Calculated properties

Within PBE+D3(BJ), a sheet of GeSSe (-3% biaxial strain in its plane) is found to have a mean in-plane stress, positive in tension of -2.842 N/m.
A 2D sheet of Hf3S5Te (biaxially strained in plane by +3%) was studied in PBE, where its mean in-plane stress, positive in tension equals 2.301 N/m.
A 2D sheet of Sb4Ga2Se6Te3 (biaxially strained in plane by +4%) was studied in PET-OMat-S+D3(BJ) (machine-learned potential), where its mean in-plane stress, positive in tension equals 2.084 N/m.
Within r²SCAN, a 2D sheet of ZrTiSe2Te2 (biaxially strained in plane by +1.5%) is found to have a mean in-plane stress, positive in tension of 1.026 N/m.
Within PBEsol, a 2D sheet of ordered HfSe0.75S1.25 (biaxially strained in plane by +2.4%) is found to have a mean in-plane stress, positive in tension of 2.055 N/m.
A 2D sheet of ordered W0.5Mo0.5O3 (biaxially strained in plane by -3%) was studied in PBE, where its mean in-plane stress, positive in tension equals -7.637 N/m.
A sheet of CuSnO2 (+0.75% biaxial strain in its plane) was studied in r²SCAN, where its mean in-plane stress, positive in tension equals 0.868 N/m.
Within SCAN, a sheet of HfTe2 (+3% biaxial strain in its plane) is found to have a mean in-plane stress, positive in tension of 1.592 N/m.
A sheet of CdF2 (+1% biaxial strain in its plane) was studied in r²SCAN, where its mean in-plane stress, positive in tension equals 0.605 N/m.
Within PBE+D4, a sheet of ZnIn2S4 (+2.4% biaxial strain in its plane) is found to have a mean in-plane stress, positive in tension of 3.786 N/m.
Within PBEsol, a sheet of C (-1.5% biaxial strain in its plane) is found to have a mean in-plane stress, positive in tension of -6.802 N/m.
Within r²SCAN, a sheet of HfZrS4 (-3% biaxial strain in its plane) is found to have a mean in-plane stress, positive in tension of -3.461 N/m.